crystal & symmetry & theory & electron mean free path λ (300 K) [nm] \\
\hline
strontium zinc bromide (Sr$_{2}$Zn$_{2}$Br) & P6$_{3}$/mmc & phonons alone in PBEsol, at 300 K & 8.1 \\
lutetium aluminum carbide (LuAlC) & Cmcm & phonons alone in PBEsol, at 300 K & 24.1 \\
lutetium yttrium antimonide (LuYSb$_{2}$) & R-3m & phonons alone in PBEsol, at 300 K & 29.1 \\
iridium germanide (IrGe) & Pnma & phonons alone in PBEsol, at 300 K & 3.3 \\
tantalum monocarbide & P6$_{3}$/mmc & phonons alone in PBEsol, at 300 K & 5.6 \\
scandium aluminum carbide (ScAlC) & Cmcm & phonons alone in r2SCAN, at 300 K & 22.6 \\
Y-Ni compound YNi & Cmcm & phonons alone in PBEsol, at 300 K & 6.2 \\
B20 AuBe & - & phonons alone in PBEsol, at 300 K & 8.0 \\
cesium lanthanum telluride (CsLa$_{2}$Te$_{3}$) & R3m & phonons alone in PBEsol, at 300 K & 5.5 \\
Th-Al compound ThAl$_{3}$ & P6$_{3}$/mmc & phonons alone in PBEsol, at 300 K & 8.9 \\
scandium hafnium carbide (ScHfC$_{2}$) & R-3m & phonons alone in PBEsol, at 300 K & 12.1 \\
lanthanum iridium carbide (LaIrC$_{2}$) & Amm2 & phonons alone in PBEsol, at 300 K & 6.8 \\
titanium tantalum carbide (Ti$_{3}$TaC$_{4}$) & Pm-3m & phonons alone in PBEsol, at 300 K & 10.0 \\
rocksalt thorium monophosphide & - & phonons alone in PBEsol, at 300 K & 10.1 \\
LiAg6In & Fm-3m & phonons alone in PBEsol, at 300 K & 24.4 \\
radium iridium hydride (Ra$_{2}$IrH$_{4}$) & I4/mmm & phonons alone in PBEsol, at 300 K & 20.2 \\
Cs-Ca-Au-Hg compound CsCaAuHg$_{3}$ & P3m1 & phonons alone in PBEsol, at 300 K & 4.9 \\
L12 yttrium trialuminide & Pm-3m & phonons alone in PBEsol, at 300 K & 17.9 \\
sodium hafnium phosphide (NaHf$_{3}$P$_{4}$) & R-3m & phonons alone in PBEsol, at 300 K & 4.7 \\
Ti2AlSi3 & Amm2 & phonons alone in PBEsol, at 300 K & 11.7 \\
silver oxide (Ag$_{4}$O) & P-43m & phonons alone in PBEsol, at 300 K & 20.4 \\
Y-Ni-Al compound YNiAl$_{2}$ & Cmcm & phonons alone in PBEsol, at 300 K & 8.4 \\
magnesium titanium boride (Mg$_{3}$Ti$_{2}$B$_{10}$) & P6/mmm & phonons alone in PBEsol, at 300 K & 28.9 \\
strontium copper zinc silicide (Sr$_{2}$CuZnSi$_{2}$) & P-6m2 & phonons alone in PBEsol, at 300 K & 14.2 \\